DFT results

formula  symmetry  case  theory  remark  result
gas-phase TiH₂Cl fragmenting into TiH₂ and atomic chlorine  -  -  B2GP-PLYP-D3(BJ)//ωB97X-D3(BJ)  not checked against measurements  bond dissociation energy at 0 K 4.71 eV
two-atom system of uncharged N and Co in free space  -  lowest-energy state found, classical scattering from the repulsive branch, as a function of c.m. collision energy  scalar-relativistic r2SCAN  not checked against measurements  momentum-transfer cross section (at 100 eV) 1.83 Å²; momentum-transfer cross section (at 300 eV) 1.10 Å²; momentum-transfer cross section (at 1000 eV) 0.549 Å²; momentum-transfer cross section (at 3000 eV) 0.231 Å²
bare W(110)  -  H2 adsorbed on a full inhibitor layer of hexafluoroacetylacetone (enol) (bound by Hhfac → C5HO2F6* + ½ H2; 2.0 per nm²), 1.48 nm² cell, gas at 10 Pa  transition-state theory on optB88-vdW//r2SCAN+rVV10  r2SCAN+rVV10 missed its lab check on layers' densities and losses; the adsorbed molecule has a nearly broken bond  log10 of the equilibrium fractional coverage by the intact molecule, ignoring reactions (250 °C) -6.3
gas-phase reaction H2O + Si(OH)3(Si(OH)3) → SiH(OH)3 + Si(OH)4  -  second reactant: a molecular model of an oxygen vacancy, which is an Si-Si bond; surface modeled: silica  PW6B95-D3(BJ)//ωB97X-D3(BJ)  not checked against measurements  activation enthalpy at 298 K (from separated reactants, singlet path) 117.9 kJ/mol
zinc-blende GeSi  F-43m  Ag on Ge's site  HSE06  less sure for a partly filled d or f shell; a charge may not be stable  transition level above valence band (-1/-2) 0.90 eV; transition level below conduction band (-1/-2) 0.20 eV
the reaction CHOH* → COH* + H* on Mo/N-terminated β-Mo2N(001)  -  -  rev-vdW-DF2  this method missed its lab check; the program warned about an electronic state; only an estimate, as no saddle converged  activation barrier from the adsorbed reactant 0.29 eV
Ge(100)-p(2×2) (clean, buckled dimers)  -  C atom (in C2H6N; bonded to 3 H and N; one of 2 alike) of the adsorbed product of the step Hf(NMe2)4 → Hf(NMe2)3* + NMe2*, at a coverage of 0.78/nm²  PBEsol ΔSCF on r2SCAN+rVV10 geometries  its lab check passed, but had no case like this; the product may have lower forms  core-level C 1s binding energy (from the vacuum level of the adsorbate-free surface, calibrated to one measured line) 289.94 eV
[CrCl₄(H₂O)₂]⁻ + Cl⁻ = [CrCl₅(H₂O)]²⁻ + H₂O (aqueous)  -  -  r2SCAN-D4/SMD//B3LYP-D4 with 12 explicit outer waters  the same calculation in ωB97M-V/SMD missed its lab check; the method's mean absolute error on like measurements is 1.9 log units  log10 of the binding constant at 25 °C -8.2
bare NiSi(010), in the setting Pnma, whose b is the shortest axis  -  surface Si atom (bonded to 4 Ni and Si, and to N of the adsorbate; 0.2 Å above the adsorbate-free surface's top heavy atom; one of 2 alike) beside reacted N2H4 (split into 2 × NH2 (on Si)), coverage 0.89 per nm²  RPBE ΔSCF on r2SCAN+rVV10 geometries  its lab check passed, but had no case like this; the thin slab distorts; the surface is metastable, as it has a lower form; other products may be lower  core-level Si 2p3/2 binding energy (from the Fermi level, calibrated to one measured line) 99.65 eV; core-level Si 2p3/2 binding-energy shift (relative to the substrate's own line) -0.03 eV
gas-phase reaction AsH2(OMe) → AsH3 + HCHO  -  -  r2SCAN-D4//PBE0-D3(BJ)  not checked against measurements  reaction enthalpy at 298 K 67.5 kJ/mol
amorphous ternary oxide containing indium and gallium in a mole ratio of 1 to 1  -  O atom (bonded to 1 In and 2 Ga; 2.87 Å from the defect) at an O vacancy holding two H (charge 0; as two H on metals; the missing O was bonded to 2 In and 1 Ga; nearest metals Ga at 1.9 Å, In at 2.1 Å, In at 2.2 Å, Ga at 3.6 Å and In at 3.7 Å)  r2SCAN  such values missed their lab check; a learned potential made the glass  quadrupole coupling C_Q of ¹⁷O 5.59 MHz; field-gradient asymmetry η 0.22
H₂(ads) on PhEt/Mo(110) (PhEt coverage 1.1 nm⁻²)  -  1.75 nm² cell, PhEt: ethylbenzene  RPBE//rev-vdW-DF2  the same calculation in rev-vdW-DF2 missed its lab check on clean surfaces; it may split as it lands  adsorption energy (negative if bound) -0.20 eV